1. monoclinic MgSnZn6O8 (Cm): MACE-MPA-0 (machine-learned potential) (remark: doubtful: the cell and its end members may not have kept one structure) MgZn3O4–SnZn3O4 mixing energy (Cm endmembers as reference) 27.14 meV atom⁻¹
2. monoclinic Pt3PdGe2Si2 (Pm): PBEsol heat of formation -0.61 eV per atom
3. (001)-oriented monoclinic IrRh2Al3 surface (C2/m), d_slab = 12.6 Å: PBE work function φ 4.76 eV
4. rhombohedral BiSbSe3 (R3m), sheet, N = 3 layers: r2SCAN+rVV10 (remark: doubtful) E_vac − E_VBM 5.35 eV
5. (100)-oriented tetragonal SrCu2Sb2 surface (P4/nmm), d_slab = 4.5 Å: optB88-vdW (remark: doubtful: it includes the strain energy of another functional's geometry) surface energy σ 0.62 J/m2
6. monoclinic ZrTa7C8 (P2/m), carbon-site nitrogen (site 1 of 4), N doping level: 12.5%: r2SCAN N(E) within ~0.4 eV of E_F 0.287 states/eV per atom
7. rhombohedral CrVO3 (R3c): HSE03 (remark: not the ground state) net magnetic moment μ 1.00 μ_B/atom
8. wurtzite BeSe (P63mc), (11-20) surface, 14.6 Å film: HSE03 calculated minimum direct band gap 3.797 eV [observed: bulk BeSe (zincblende, F-43m): smallest direct gap 5.5 eV (direct gap at zone centre)]
9. SiC (P63/mmc), (11-20) surface, 4.3 Å film: PBEsol surface energy σ 3.33 J/m2 [observed: SiC (phase not stated): mean surface energy 2.8 J/m² (ceramic)]
10. 8H-ZnS (P63mc), sulfur-site selenium (site 2 of 4), 1 of 24 replaced: PBEsol lattice constant a 3.790 Å, c 24.79 Å, mean distance between the dopant and its 4 nearest neighbours 2.410 Å, relative change in volume per atom 0.670 %
11. orthorhombic Al3As2P (Cmc21): revPBE hole effective mass (harmonic mean over directions) 0.335 m_e, polycrystalline shear modulus in the Voigt-Reuss-Hill approximation 40.65 GPa, Young's modulus (Voigt–Reuss–Hill average) 102.0 GPa, Γ-point frequency of the computational cell's topmost phonon branch 404.8 cm-1, AlP–AlAs mixing energy (P63mc endmembers as reference) 2.827 meV atom⁻¹
12. (11-20)-oriented rhombohedral Sn2CGe surface (R3m), d_slab = 5.9 Å: PBEsol E_vac − E_VBM 4.39 eV
13. orthorhombic Li2FeCl4 (Cmmm): PBEsol (remark: doubtful) N(E) within ~0.4 eV of E_F 0.421 states/eV per atom, electron spin polarization in an energy window around E_F -99.98 %
14. rhombohedral InGaSeTe (R3m): HSE06@PBE calculated electronic band gap 1.05 eV
15. (010)-oriented monoclinic GaAl3PAs3 surface (Cm), d_slab = 10.0 Å: HSE06@PBE calculated electronic band gap 1.51 eV
16. W2S3Te (Pmn21): PBE+D3(BJ) minimum optical phonon frequency ω_min at the Γ point (imaginary modes negative) 26.71 cm-1
17. TaWS4 (P-6m2), under +1% of biaxial strain in the (0001) plane: LDA (remark: doubtful: the average over energy may be far from the value at the Fermi level itself, and can even change the other way) N(E) within ~0.4 eV of E_F 0.322 states/eV per atom
18. (010)-oriented monoclinic LaBa2TaO6 surface (C2/m), d_slab = 9.1 Å: PBEsol surface energy σ 1.19 J/m2
19. (001)-oriented orthorhombic YIn2N3 surface (Immm), d_slab = 19.9 Å: PBE surface energy σ 1.90 J/m2
20. monoclinic MgZnSi2O6 (C2/c): PBEsol ε_∞ (isotropic average) 3.046, directionally averaged long-wavelength refractive index 1.745
21. tetragonal ZnSnAs2 (P-4m2), zinc-site indium, 1 of 8 replaced: PBE lattice constant a 4.255 Å, c 5.937 Å, mean distance between the dopant and its 4 nearest neighbours 2.668 Å, relative change in volume per atom 2.402 %
22. (100)-oriented tetragonal NdNi2Si2 surface (I4/mmm), d_slab = 4.0 Å: PBEsol (remark: doubtful) N(E) within ~0.2 eV of E_F 1.632 states/eV per atom
23. (110)-oriented orthorhombic CoCu3 surface (Pmmm), d_slab = 4.1 Å: BLYP work function φ 4.56 eV
24. monoclinic ZrSn2S6 (C2/m), sheet, 1 ML: PBE+D3(BJ) conduction-band effective mass 0.65 m_e